Si7Ge2Sn5 in R3m, rhombohedral, under 1 GPa
functional: DFT (PBEsol)
average volume per atom: 24.9 Å³/atom

ordered VS0.8Se1.2 in P3m1, trigonal, under uniaxial strain of -3.6% in the [1-100] direction, other dimensions fixed
functional: r2SCAN+D3(BJ)
density of states N(E) averaged over approximately EF ± 0.4 eV: 0.606 states/eV per atom
ΔE vs. the undeformed cell: 13.41 meV/atom
applied uniaxial stress (σ > 0 for tension): -6.598 GPa

Ba2Cd2AsSbF2 in P4mm, tetragonal
functional: hybrid DFT (HSE06)
calculated band gap: 1.25 eV

CaLaSe2 in P4/mmm, tetragonal
functional: DFT (LDA)
E_f: -2.05 eV atom⁻¹

Mn2Ir2Co2GaSi in P-4m2, tetragonal, biaxial ε∥ = +1.5%, (001) plane
functional: DFT (r2SCAN)
net spin moment: 1.14 Bohr magnetons per atom

C3I3N3 in R-3c
functional: SevenNet-0+D3(BJ) (machine-learned potential)
average volume per atom: 20.0 Å³/atom

Nb2WSi3C6 in P3m1, -1% uniaxial strain along [1-100]
functional: DFT (r2SCAN)
average volume per atom: 11.9 Å³/atom

Ba2SrCu3As3 in R32, rhombohedral, R32-ordered, unlike-pair fraction 67%
functional: DFT (PBEsol)
density of states N(E) averaged over approximately EF ± 0.4 eV: 0.309 states/eV per atom

Pt4GeTe5 in R-3m, rhombohedral, biaxial ε∥ = -2.4%, (11-20) plane
functional: PET-OMat-S (machine-learned potential)
average volume per atom: 22.0 Å³/atom

CaMgPH in P63mc
functional: DFT (PBEsol)
average volume per atom: 18.2 Å³/atom

Nb5Mn4Ru in P4/mmm, tetragonal, biaxial ε∥ = +3%, (001) plane
functional: PET-OMat-S (machine-learned potential)
ΔE vs. the undeformed cell: 29.63 meV/atom
average in-plane stress (σxx + σyy)/2 (tensile > 0): 10.54 GPa

Pb7SSe5Te in R3m
functional: PET-OMat-S (machine-learned potential)
average volume per atom: 30.3 Å³/atom

HfTi2Zn2Al2 in C2/m, monoclinic
functional: r2SCAN+SOC
density of states N(E) averaged over approximately EF ± 0.4 eV: 0.695 states/eV per atom

Ru5NiSi6 in C2/m, -1% uniaxial strain along [010]
functional: SevenNet-l3i5 (machine-learned potential)
average volume per atom: 12.6 Å³/atom

Cd4SnSe5 in I-4, tetragonal
functional: DFT (LDA)
remark: doubtful: it includes the strain energy of another functional's geometry
E_f: -0.41 eV atom⁻¹

Hf3ZrIn2C2 in P-3m1, P-3m1 order with 17% unlike pairs
functional: PET-OMat-S (machine-learned potential)
incompressibility: 121 GPa

PuAl3 in R-3m, +3.6% uniaxial strain along [11-20], other dimensions held
functional: DFT (PBEsol)
remark: not the ground state
net spin moment: 1.36 Bohr magnetons per atom

Ta7Zn6 in R-3m, rhombohedral
functional: PET-OMAD-S (machine-learned potential)
incompressibility: 175 GPa

Rb2Ge2Se5 in P2_1/c, monoclinic
functional: vdW-DF-C09
electron band mass: 0.37 mₑ

Au2Zn3Ga3 in R32, rhombohedral
functional: DFT (PBEsol)
density of states N(E) averaged over approximately EF ± 0.2 eV: 0.195 states/eV per atom

Nb2CSe2 in R-3m, rhombohedral, biaxial ε∥ = +2%, (0001) plane
functional: r2SCAN+D3(BJ)
average volume per atom: 17.7 Å³/atom

ZnSb2O6 in C2, monoclinic, fixed ZnV2O6 cell
functional: DFT (PBEsol)
remark: doubtful: the cells may differ in a second way, such as a distortion that only some of them made, so their differences needn't come from the stated change
onset of the high-absorption region (α ≥ 10/μm): 1.975 eV
R(589 nm): 19.67 %
index of refraction at 589 nm: 2.453
k at 589 nm: 0.539
index of refraction at 193 nm: 2.007
k at 193 nm: 0.654

Bi2TaPO8 in P2/c
functional: DFT (r2SCAN)
direction-averaged hole mass mh (harmonic mean): 1.210 mₑ

Nb4Ru5Cu in C2/m, monoclinic
functional: DFT (r2SCAN)
average volume per atom: 15.3 Å³/atom